Hf3Pt2NiAl3 (P-62m) (+2.4% uniaxial strain along [0001], other dimensions held) was studied in HSE, where its density of states within about 0.2 eV of the Fermi level equals 0.257 states/eV per atom.

Within MGGAC, AuPTe (Cm) (+2.4% uniaxial strain along [010]) is found to have a density of states within about 0.2 eV of the Fermi level of 0.244 states/eV per atom.

Within PET-OMat-S (machine-learned potential), Cr3Pd (Pm-3n, No. 223) (fixed V3Pd cell) is found to have a shear modulus (Hill average) of 49.66 GPa, a Young's modulus (Hill average) of 130.5 GPa, an elastic constant C11 of 240.8 GPa, an elastic constant C12 of 54.64 GPa, an elastic constant C44 of 31.70 GPa and a Poisson's ratio (Hill average) of 0.314.

Within r²SCAN+rVV10, ScRhGe (P-62m, No. 189) (-1.6% uniaxial strain parallel to [11-20]) is found to have a calculated band gap of 0.00 eV.

Within LDA, AgAl2Te4 (P-42m, No. 111) is found to have a lowest optical phonon at the zone centre (negative if imaginary) of 50.24 cm⁻¹.

Within r²SCAN, IrInS4 (P2/m) (on the lattice of IrAuS4) is found to have an elastic Debye temperature of 291.2 K.

MgSc2TiO (P4/mmm, No. 123) was studied in HSE, where its density of states within about 0.2 eV of the Fermi level equals 0.490 states/eV per atom.

BAlN2 (Pca21, No. 29) was studied in GGA-PBEsol, where its mean electron effective mass equals 0.66 m_e.

Within r²SCAN, FePtO3 (Cmmm, No. 65) is found to have a density of 9.120 g/cm³, a mean distance to the nearest neighbour of 1.951 Å, a lattice constant a of 6.903 Å, a lattice constant b of 9.913 Å, a lattice constant c of 3.182 Å and a mean distance from the Fe site to its 4 nearest neighbours of 1.988 Å.

C8H6Te2 (P21/c, No. 14) (P = 1 GPa) was studied in HSE06+D3, where its longest distance from H to its first shell of neighbours equals 1.087 Å and its change in volume equals -8.861 %.

rhombohedral BiFeO3 (R3c) (+3.6% shear strain between [0001] and [11-20]) was studied in HSE, where its calculated band gap equals 3.50 eV.

SrMoF6 (R-3) was studied in CHGNet 0.3.0 (machine-learned potential), where its bulk modulus equals 16 GPa.

Ge3Si3N8 (R3, No. 146) (-1.5% equibiaxial strain in (0001)) was studied in GW (G₀W₀@r²SCAN), where its calculated smallest direct gap equals 5.337 eV.

Ga2In3N5 (I4/mmm) was studied in HSE, where its density equals 8.073 g/cm³, its mean distance to the nearest neighbour equals 2.185 Å, its lattice constant a equals 3.190 Å, its lattice constant c equals 22.39 Å and its mean distance from the In site to its 6 nearest neighbours equals 2.264 Å.

Within GGA-PBEsol, MnTiVO4 (Cm, No. 8) (remark: not the ground state) is found to have a net magnetic moment of 0.89 μB/atom.

CaMnF6 (R-3, No. 148) was studied in OFR2, where its volume equals 13.3 Å³/atom.

Within HSE06+D3, C8H12Cl4N4O2V2 (P-1, No. 2) is found to have a largest spin moment on one atom of 1.049 μB.

Mg3Hg4Se7 (R3m, No. 160) was studied in r²SCAN, where its shear modulus (Hill average) equals 14.99 GPa, its Young's modulus (Hill average) equals 40.88 GPa, its elastic constant C11 equals 74.67 GPa, its elastic constant C12 equals 39.52 GPa, its elastic constant C13 equals 34.82 GPa and its elastic constant C33 equals 79.86 GPa.

Hf2Ir2Zn (P4/mbm, No. 127) was studied in GGA-PBEsol, where its density of states within about 0.2 eV of the Fermi level equals 0.709 states/eV per atom.

Within optB88-vdW, TiCrP (P-62m, No. 189) (+2.4% equibiaxial strain in (0001)) is found to have a density of states within about 0.2 eV of the Fermi level of 0.533 states/eV per atom.

Within PET-OMat-S (machine-learned potential), CsAg2PS4 (I-42m, No. 121) is found to have a formation energy of -0.47 eV/atom.

Within GGA-PBEsol, MnFe3Pt (I4mm) is found to have a lattice constant a of 2.859 Å, a lattice constant c of 14.93 Å, a density of 11.36 g/cm³ and a mean distance to the nearest neighbour of 2.478 Å.

Y6WS12 (R-3, No. 148) (under biaxial strain of -2.4% in the (0001) plane, other dimensions fixed) was studied in GGA-PBEsol, where its calculated smallest direct gap equals 0.698 eV.

Ti4CoAg3 (P4/mmm, No. 123) was studied in HSE, where its net magnetic moment equals 0.57 μB/atom.